DFT results

Na3Sb(0001) [P63/mmc]/MoS2(0001) [P63/mmc] heterojunction by r2SCAN+rVV10 with HSE06 band edges => valence band step from MoS2 to Na3Sb 1.04 eV, conduction band step from MoS2 to Na3Sb 0.480 eV
PtCoO2(0001) [R-3m] on Hf(0001) [P63/mmc], lattice match 2 by r2SCAN+rVV10 => work of separation (WoS) 7.54 J/m^2, shortest interfacial contact distance 2.47 Å, V_CPD 0.713 eV
interface between GaNb and a-HfO2 by r²SCAN (remark: a learned potential made the glass; this method failed a lab check: effective work function on HfO₂) => WF_eff 4.05 eV
In0.1875Ga0.8125As/Al0.875Ga0.125As0.1875P0.8125 on GaAs(001) by HSE06+SOC => conduction band step from In0.1875Ga0.8125As to Al0.875Ga0.125As0.1875P0.8125 -0.0298 eV, valence band step from Al0.875Ga0.125As0.1875P0.8125 to In0.1875Ga0.8125As 0.839 eV, calculated band gap of In0.1875Ga0.8125As 1.03 eV, calculated band gap of Al0.875Ga0.125As0.1875P0.8125 1.84 eV
Ti2N(111)/Pb(111) interface by r2SCAN+rVV10 => interfacial cleavage energy 1.57 J/m^2, effective work of adhesion min(W_sep, 2γ_metal) 0.931 J/m^2, Young–Dupré contact angle 0 °, vertical distance across the interface 2.44 Å
TiPtGe(110) [F-43m] on Ba2MgWO6(110) [Fm-3m] by r2SCAN+rVV10 => work of separation (WoS) 1.46 J/m^2, shortest interfacial contact distance 1.89 Å, interface dipole potential step ΔV 1.59 eV
Fd-3m Si(110) on I-42d CuInS2(110) by r2SCAN+rVV10 with HSE06 band edges => valence band step from CuInS2 to Si 0.422 eV, conduction band step from CuInS2 to Si 0.349 eV; vs measured: the interface of Si with CuInS2: valence band offset = 0.08 eV (in size, core-level XPS)
La(0001) [P63/mmc] on Al5C3N(0001) [P63/mmc] by r2SCAN+rVV10 (remark: this method failed a lab check: work of separation) => work of separation (WoS) 1.22 J/m^2
Ag(001) on MoC(10−10) (tungsten carbide structure) by r2SCAN+rVV10 => interfacial cleavage energy 2.41 J/m^2, effective work of adhesion min(W_sep, 2γ_metal) 2.41 J/m^2, Young–Dupré contact angle 30.5 °, vertical distance across the interface 2.04 Å
Fm-3m CaSe(100) on Cmc21 Sr2Nb2O7(010) by r2SCAN+rVV10 with HSE06 band edges => valence band step from Sr2Nb2O7 to CaSe 2.96 eV, conduction band step from Sr2Nb2O7 to CaSe 1.75 eV
Ti2AlC(0001) [P63/mmc] on Mg3P2O8(011) [P21/c] by r2SCAN+rVV10 (remark: this method failed a lab check: work of separation) => work of separation (WoS) 1.22 J/m^2
ZnTe(110) [F-43m]/TiPtGe(110) [F-43m] heterojunction, lattice match 2 by r2SCAN+rVV10 with HSE06 band edges => valence band step from TiPtGe to ZnTe -0.561 eV, conduction band step from TiPtGe to ZnTe -0.0317 eV
TaON(11-1) [P21/c]/HfO2(11-1) [P21/c] heterojunction by r2SCAN+rVV10 with HSE06 band edges => valence band step from HfO2 to TaON 1.08 eV, conduction band step from HfO2 to TaON -1.51 eV
NiGe(101) [Pnma]/CsPbCl3(110) [Pm-3m] interface by r2SCAN+rVV10 with HSE06 band edges (remark: this method failed a lab check: a barrier's change between two metals on one substrate) => hole barrier height 1.01 eV
P4/nmm SnO(001) on Cmc21 K2Se3(010) by r2SCAN+rVV10 with HSE06 band edges => valence band step from K2Se3 to SnO 1.15 eV, conduction band step from K2Se3 to SnO -0.0903 eV
LaSn3(110) [Pm-3m] on Au(110) [Fm-3m], lattice match 2 by r2SCAN+rVV10 => work of separation (WoS) 2.24 J/m^2, shortest interfacial contact distance 2.65 Å, V_CPD -1.74 eV
Co(0001) [P63/mmc] on Cu(111) [Fm-3m], lattice match 2 by r2SCAN+rVV10 => work of separation (WoS) 3.56 J/m^2, shortest interfacial contact distance 2.33 Å, V_CPD 0.0133 eV
WN(10-10) [P-6m2]/Si(100) [Fd-3m] interface by r2SCAN+rVV10 with HSE06 band edges (remark: this method failed a lab check: a barrier's change between two metals on one substrate) => electron barrier height 0.516 eV, hole barrier height 0.600 eV
AlGaN2(100) [Pmc21] [wurtzite (11-20)] on ZrS3(001) [P21/m] by r2SCAN+rVV10 => work of separation (WoS) 0.370 J/m^2, shortest interfacial contact distance 2.88 Å, interface dipole potential step ΔV 0.444 eV
C(0001) [P63/mmc] on La2O3(0001) [P-3m1] by r2SCAN+rVV10 (remark: this method failed a lab check: work of separation) => work of separation (WoS) 0.365 J/m^2
Ni3P(110) [I-4]/Zn2V2O7(110) [C2/m] interface, lattice match 2 by r2SCAN+rVV10 with HSE06 band edges (remark: this method failed a lab check: a barrier's change between two metals on one substrate) => electron barrier height 0.320 eV, hole barrier height 3.13 eV
Re(0001) [P63/mmc] on Cr2O3(0001) [R-3c] by r2SCAN+rVV10 (remark: this method failed a lab check: work of separation) => work of separation (WoS) 2.67 J/m^2
Rh(111) on Ta2O5(100) (B-type pentoxide structure) by r2SCAN+rVV10 (remark: this method failed a lab check: a work of adhesion's change between two substrates) => interfacial cleavage energy 1.26 J/m^2, effective work of adhesion min(W_sep, 2γ_metal) 1.26 J/m^2, Young–Dupré contact angle 122 °
Pb5Te4Se (space group I4/mmm) by HSE06 with spin-orbit coupling where it matters, at 300 K => HSE06 electron DOS mass 0.14 m₀
In0.0625Al0.9375As/ZnS0.375Se0.625 on GaAs(110) by HSE06+SOC => valence band step from ZnS0.375Se0.625 to In0.0625Al0.9375As 0.719 eV, calculated band gap of In0.0625Al0.9375As 1.90 eV, calculated band gap of ZnS0.375Se0.625 2.41 eV
MgPSe3/MoSeS bilayer by r2SCAN+rVV10 with HSE06 band edges => conduction band step from MoSeS to MgPSe3 0.785 eV
GeTe(11-20) [R3m] on Cu2CdGeTe4(110) [I-42m] by r2SCAN+rVV10 => work of separation (WoS) 0.586 J/m^2, shortest interfacial contact distance 2.41 Å, interface dipole potential step ΔV -0.0388 eV
I4/mmm TiGa3(101) on R-3c MgCO3(10-14) by r2SCAN+rVV10 (remark: this method failed a lab check: work of separation) => work of separation (WoS) 0.446 J/m^2
Cmc21 Bi2GeO5(100) on P-3m1 CaI2(0001) by r2SCAN+rVV10 => work of separation (WoS) 0.236 J/m^2, shortest interfacial contact distance 3.39 Å, interface dipole potential step ΔV 0.383 eV
ScAlO3(100) [Pnma] on InP(110) [F-43m] by r2SCAN+rVV10 => work of separation (WoS) 0.611 J/m^2, shortest interfacial contact distance 1.69 Å, interface dipole potential step ΔV -0.883 eV
Ga2AsP(100) [P-4m2] [zincblende (110)]/Sr2B2O5(001) [P21/c] heterojunction, lattice match 2 by r2SCAN+rVV10 with HSE06 band edges => valence band step from Sr2B2O5 to Ga2AsP 4.04 eV, conduction band step from Sr2B2O5 to Ga2AsP -0.368 eV
amorphous SiO2/HfO2 with an oxide layer of 75% Ca and 25% Ti by r²SCAN (remark: a learned potential made the glass) => shift in threshold voltage -0.563 V, added thickness 2.12 Å, energy per cation with respect to the bulk crystalline oxide -0.543 eV